compound; case; functional; remark; activation barrier (from the adsorbed state) [eV]; transition-state energy (relative to the separated reactants) [eV]; reverse barrier (from the adsorbed products) [eV]
α-cristobalite SiO2(101) with 4.9 single silanols per nm²; etch step (*CH2)SiF(CH3)2 + HF(g) + H2O(g) → *CH3 + H2O(g) + SiF2(CH3)2(g) (HF breaking the last Si-C back bond, with H2O as the proton's relay), 1.63 nm² cell; rev-vdW-DF2//r2SCAN+rVV10; r2SCAN+rVV10 missed its lab check on barriers; 1.92; 0.65; 2.70